First-principles data

CV in P-6m2, hexagonal, (11-20) surface, slab thickness = 7.0 Å | GGA-PBEsol | surface energy 2.79 J/m² [experiment: CV (Fm-3m): mean surface energy = 1.35 J/m²]
SrRh2Ge2 in I4/mmm, (101) surface, 3.9 Å film | PET-OMat-S (machine-learned potential) | surface energy 1.15 J/m²
As2Mo2O in R-3m, rhombohedral, (0001) surface, slab thickness = 18.9 Å | GGA-PBEsol | surface energy 0.75 J/m²
SnGeO4 in I41/a, (001) surface, 8.0 Å film | GGA-PBEsol | surface energy 0.80 J/m²
Ti in Fm-3m, (110) surface, 10.0 Å film | WC | surface energy 2.23 J/m² [experiment: Ti (phase not stated): mean surface energy = 1.69 J/m² (solid-vapor, at the melting point)]
As4Na4SbV in I222, orthorhombic, (010) surface, slab thickness = 10.5 Å | PET-MAD-S 1.6 (machine-learned potential) | surface energy 0.40 J/m²
Ge2N4Si in P2_1/m, monoclinic, (010) surface, slab thickness = 7.6 Å | GGA-PBEsol | surface energy 2.36 J/m²
Mg2Sb2Yb in P-3m1, trigonal, (0001) surface, slab thickness = 22.2 Å | r2SCAN+D3(BJ) (remark: doubtful: it includes the strain energy of another functional's geometry) | surface energy 0.74 J/m²
Mo2N in R-3m, (11-20) surface, 5.8 Å film | PET-MAD-S 1.6 (machine-learned potential) | surface energy 3.03 J/m²
B1 ClK, (001) surface, slab thickness = 18.7 Å | GGA-PBE (remark: doubtful: it includes the strain energy of another functional's geometry) | surface energy 0.10 J/m² [experiment: surface energy = 0.11 J/m² ((001) face, extrapolated to 0 K, cleavage or contact angle)]
Cu2Ni in Immm, orthorhombic, (010) surface, slab thickness = 3.5 Å | r²SCAN | surface energy 2.03 J/m²
Ni3In2Bi2 in C2/m, (001) surface, 10.2 Å film | SevenNet-0 (machine-learned potential) | surface energy 0.56 J/m²